Computed values

Crystal	Space group	Theory	Result
La2Ir5B2	#166	DFT (r2SCAN)	imaginary dielectric function ε_2 (interband only) at 3 eV 18; imaginary dielectric function ε_2 (interband only) at 5 eV 9.5
Sc3O2Se2	#12	DFT (r2SCAN)	imaginary dielectric function ε_2 (interband only) at 3 eV 0.93; imaginary dielectric function ε_2 (interband only) at 5 eV 7.5
TiTa2Si6	#21	DFT (r2SCAN)	imaginary dielectric function ε_2 (interband only) at 0.5 eV 47; imaginary dielectric function ε_2 (interband only) at 0.75 eV 22; imaginary dielectric function ε_2 (interband only) at 1 eV 18; imaginary dielectric function ε_2 (interband only) at 1.25 eV 16; imaginary dielectric function ε_2 (interband only) at 1.5 eV 16; imaginary dielectric function ε_2 (interband only) at 2 eV 16
Ba3Au2Zn2Sb4	#164	r2SCAN+rVV10	imaginary dielectric function ε_2 (interband only) at 0.5 eV 8.1; imaginary dielectric function ε_2 (interband only) at 0.75 eV 5.3; imaginary dielectric function ε_2 (interband only) at 1 eV 4.5; imaginary dielectric function ε_2 (interband only) at 1.25 eV 3.6; imaginary dielectric function ε_2 (interband only) at 1.5 eV 6.2; imaginary dielectric function ε_2 (interband only) at 2 eV 21
HoRu3B2	#191	DFT (r2SCAN)	imaginary dielectric function ε_2 (interband only) at 0.5 eV 57; imaginary dielectric function ε_2 (interband only) at 0.75 eV 45; imaginary dielectric function ε_2 (interband only) at 1 eV 52; imaginary dielectric function ε_2 (interband only) at 1.25 eV 47; imaginary dielectric function ε_2 (interband only) at 1.5 eV 20; imaginary dielectric function ε_2 (interband only) at 2 eV 14
Ca2LaIn3	Cmmm	DFT (r2SCAN)	imaginary dielectric function ε_2 (interband only) at 3 eV 9.5; imaginary dielectric function ε_2 (interband only) at 5 eV 4.3
Ti2Pt9Sb	P4/mmm	DFT (r2SCAN)	imaginary dielectric function ε_2 (interband only) at 3 eV 28; imaginary dielectric function ε_2 (interband only) at 5 eV 7.8
ScIrSb	#62	DFT (r2SCAN)	imaginary dielectric function ε_2 (interband only) at 0.5 eV 36; imaginary dielectric function ε_2 (interband only) at 0.75 eV 23; imaginary dielectric function ε_2 (interband only) at 1 eV 22; imaginary dielectric function ε_2 (interband only) at 1.25 eV 25; imaginary dielectric function ε_2 (interband only) at 1.5 eV 19; imaginary dielectric function ε_2 (interband only) at 2 eV 11
ScHfFe2	Fm-3m	DFT (r2SCAN)	imaginary dielectric function ε_2 (interband only) at 3 eV 16; imaginary dielectric function ε_2 (interband only) at 5 eV 12
Nb5Mo4Au	P4/mmm	DFT (r2SCAN)	imaginary dielectric function ε_2 (interband only) at 3 eV 20; imaginary dielectric function ε_2 (interband only) at 5 eV 17
SnGeTe3	#162	r2SCAN+rVV10	imaginary dielectric function ε_2 (interband only) at 3 eV 14; imaginary dielectric function ε_2 (interband only) at 5 eV 9.3
Zr2W2C3	C2/m	DFT (r2SCAN)	imaginary dielectric function ε_2 (interband only) at 0.5 eV 51; imaginary dielectric function ε_2 (interband only) at 0.75 eV 33; imaginary dielectric function ε_2 (interband only) at 1 eV 26; imaginary dielectric function ε_2 (interband only) at 1.25 eV 21; imaginary dielectric function ε_2 (interband only) at 1.5 eV 18; imaginary dielectric function ε_2 (interband only) at 2 eV 15
Sc2Fe3Sn	#194	DFT (r2SCAN)	imaginary dielectric function ε_2 (interband only) at 3 eV 13; imaginary dielectric function ε_2 (interband only) at 5 eV 7.9
Ca3Au2Ga9	Immm	DFT (r2SCAN)	imaginary dielectric function ε_2 (interband only) at 3 eV 16; imaginary dielectric function ε_2 (interband only) at 5 eV 5.4
FePd3	#194	DFT (r2SCAN)	imaginary dielectric function ε_2 (interband only) at 0.5 eV 41; imaginary dielectric function ε_2 (interband only) at 0.75 eV 38; imaginary dielectric function ε_2 (interband only) at 1 eV 44; imaginary dielectric function ε_2 (interband only) at 1.25 eV 40; imaginary dielectric function ε_2 (interband only) at 1.5 eV 41; imaginary dielectric function ε_2 (interband only) at 2 eV 33
Er2Cu2In	#127	DFT (r2SCAN)	imaginary dielectric function ε_2 (interband only) at 3 eV 11; imaginary dielectric function ε_2 (interband only) at 5 eV 5.8